Calculated properties

compound & symmetry & theory & volume [Å³/atom] \\
\hline
YAl$_{3}$(BO$_{3}$)$_{3}$(OH)$_{3}$ & R3, #146 & r2SCAN+rVV10 & 8 \\
Nb3Sb2Te5 & I-43m & r2SCAN+rVV10 & 24 \\
VBO$_{4}$ & P3$_{1}$21, #152 & r²SCAN & 12 \\
NpNbO5 & C2/m & r²SCAN & 16 \\
RuIr3BeSi2 & Pnma & r²SCAN & 12 \\
LiSc$_{2}$F$_{7}$ & I-4m2, #119 & r²SCAN & 14 \\
Sc$_{2}$Hf$_{5}$N$_{7}$ & I4/mmm, #139 & r²SCAN & 11 \\
WNiB$_{2}$ & Pmma, #51 & r²SCAN & 9 \\
Sm$_{2}$O$_{2}$(O$_{2}$) & P-3m1, #164 & r²SCAN & 15 \\
LiAl7 & Fm-3m & r²SCAN & 16 \\
NaAlSi$_{6}$O(CN$_{2}$)$_{4}$N$_{6}$ & P2$_{1}$, #4 & PBE0 & 13 \\
Pd$_{3}$Ga$_{2}$O$_{9}$ & C2/m, #12 & r²SCAN & 14 \\